DFT results

LDA+SOC gives intermetallic Ta3W2 (I4/mmm) a density of electronic states g(E) within roughly 0.2 eV on either side of the Fermi level of 0.867 states/eV per atom.